Bi4SSeTe4 (C2/m), at 4 GPa
functional: PBE+D3(BJ)
volume: 29 Å³ per atom

hexagonal ordered Hf0.5Zr0.5Ni3 (P-6m2), biaxial ε∥ = -0.5%, (10-10) plane
functional: PET-OMat-S (machine-learned potential)
energy relative to the unstrained cell: 0.594 meV/atom
mean in-plane stress, positive in tension: -1.513 GPa

monoclinic ordered CdS0.25Se0.25Te0.5 (Pm)
functional: Stillinger-Weber (force field)
remark: without LO-TO splitting
top optical phonon: 347 cm⁻¹

monoclinic Co2Na4O5 (P21/c)
functional: PBE+U
largest spin moment on one atom: 2.860 μB

rock-salt ZrN (Fm-3m), +1.5% uniaxial strain along [001]
functional: AM05
density of states within about 0.2 eV of the Fermi level: 0.332 states/eV per atom
mean Fermi velocity: 10.15 10⁵ m/s
energy relative to the unstrained cell: 4.201 meV/atom
uniaxial stress, positive in tension: 7.444 GPa

FeNbSb half-Heusler, shear strain of +4.5% between the [001] and [110] directions
functional: B3LYP
calculated smallest direct gap: 2.444 eV

WMo3Ru12 (Pmm2)
functional: DFT (PBEsol)
volume: 14 Å³ per atom

tetragonal CGeSiSn (P-4m2)
functional: r2SCAN meta-GGA
density of states within about 0.2 eV of the Fermi level: 0.207 states/eV per atom

layered alpha-AlLiO2, biaxial ε∥ = -1.2%, (0001) plane
functional: DFT (PBEsol)
remark: without LO-TO splitting
top optical phonon: 730 cm⁻¹

orthorhombic AlLaO3 (Imma)
functional: DFT (PBEsol)
longest distance from La to its first shell of neighbours: 2.914 Å

rhombohedral GeSb2Se4 (R-3m)
functional: PET-OMAD-S (machine-learned potential)
remark: doubtful: it includes the strain energy of another functional's geometry
energy relative to the I-4m2 structure: 91.26 meV/atom

alpha-quartz O2Si (P3221), biaxial ε∥ = +3%, (0001) plane
functional: DFT (PBE)
lowest optical phonon at the zone centre (negative if imaginary): 33.70 cm⁻¹
mean electronic relative permittivity: 2.356
long-wavelength refractive index (mean over directions): 1.535
birefringence (extraordinary less ordinary index): -0.003
experiment: unstrained O2Si (quartz, P3121): refractive index 1.552 (single crystal, at 515 nm), size of the birefringence 0.009 (amethyst quartz); unstrained O2Si (α-quartz, P3121): electronic permittivity 2.4

monoclinic MoO8TaV (Cm), +1% uniaxial deformation along [001]
functional: r2SCAN meta-GGA
volume: 13 Å³ per atom

orthorhombic CdMnO4 (Imma), at 9 gigapascals
functional: WC
net moment: 0.5 μB per atom

tetragonal O2Se (P41212)
functional: DFT (PBEsol)
remark: doubtful
mean electron mass: 1.21 electron masses

BiCl3, sheet, +1.6% uniaxial strain in its plane, at right angles to a shortest lattice vector, other dimensions held
functional: PET-MAD-S 1.6+D3(BJ) (machine-learned potential)
energy relative to the unstrained cell: 0.475 meV/atom
uniaxial stress, positive in tension: 0.189 N/m